Formula, Symmetry, System, Method, Remark, Result
RePt₈ (100), I4/mmm, -, r2SCAN meta-GGA, -, surface energy 2.0 J/m2
K₃SbO₄, P2/c, -, r2SCAN+rVV10, -, density 3.96 g/cm³; energy above competing phases 25 meV/atom; cohesive energy 3.88 eV/atom
SrLaMgTaO₆ (010), Pc, -, r2SCAN meta-GGA, -, surface energy 1.4 J/m2
Mo₁₆Ga₅Al₇B₁₆, Cmm2, -, r2SCAN meta-GGA, -, volume 11 Å³/atom
K₂Sc₆Te₉ (0001), P-31m, -, r2SCAN+rVV10, -, surface energy 0.3 J/m2
YIrSi, P2₁3, elements: metals, r2SCAN meta-GGA, -, energy of the cheapest swap of two unlike atoms 2.77 eV
LaW₄Mo₂N₉, Amm2, -, r2SCAN meta-GGA, -, shear modulus 105 GPa; Young's modulus 273 GPa
LaNiNH₂, P4/mmm, -, r2SCAN meta-GGA, -, density 6.79 g/cm³; energy above competing phases 37 meV/atom; cohesive energy 4.30 eV/atom; states at Fermi level 0.10 per eV per atom
Rh₂Si₃Te₃, Pc, -, r2SCAN+rVV10, -, volume 21 Å³/atom
PtZr4C2Cl3, R-3m, "(0001) surface, slab: large", RPBE, -, adsorption energy of H by RPBE 0.45 eV; adsorption energy of OH by RPBE 0.73 eV; adsorption energy of H less that of OH by RPBE -0.28 eV
Hf₂Pd₄Pt₉, I4/m, -, r2SCAN meta-GGA, -, shear modulus 76 GPa; Young's modulus 206 GPa
Bi₁₁PtTa₃MoO₂₈ (1-10), P1, -, r2SCAN meta-GGA, perhaps lowered by a distortion, surface energy 0.7 J/m2